Computed values

[r2SCAN+rVV10] amorphous porous organosilicate (SiCOH) with a 2:3 molar ratio of methyl groups to silicon (Si27C18O45H54 structural model), reaction Si-CH3 + HCl → Si-Cl + CH4 of one molecule with one Si-CH3 bond, at the saddle point for one representative bond, initial d(Si–C) = 1.84 Å, attacked Si bound to 3 O + 1 C, leaving C to 3 H + 1 Si, initial angles to the bond at C = 111°, 111°, 112° (remark: the glass is a bond-switching model): partial-Hessian imaginary frequency (remaining host atoms fixed) = 282 1/cm, Si–C distance for the scissile bond (attacked to departing atom) = 2.24 angstrom, d(Si–Cl) between the attacked atom and the Cl from the molecule = 2.78 angstrom, distance between the Cl of the molecule and the transferred H = 1.86 angstrom, distance of the transferred hydrogen atom from the leaving carbon atom = 1.20 angstrom